PBEsol predicts that the band of the antisymmetric Si-H stretch of SiH3 bonded to O (one mode per cell) at the reacting site after the step Hf-O-H* + SiH3(NiPr2) → Hf-O-SiH3* + HNiPr2 (earlier: HfCl4 binds at O-H and loses Cl as HCl, then H2O replaces the grafted group's Cl with OH, releasing HCl (three times)) on α-cristobalite SiO2(101) with a single-silanol density of 4.9 nm⁻² (1.6 nm² per periodic cell) (remark: not checked against measurements; the product may have lower forms) has a surface-normal component of the infrared intensity per cell of 44 km/mol.
rev-vdW-DF2 gives the band of the bend of SiH bonded to three Si (4 modes per cell) at the reacting site after the step SbH3(g) → SbH2* + H* (at two bonded surface atoms (bare Si and bare Si)) on otherwise H-terminated Si(110) (1.3 nm² per periodic cell) (remark: not checked against measurements; the product may have lower forms) a surface-normal component of the infrared intensity per cell of 1.9 km/mol.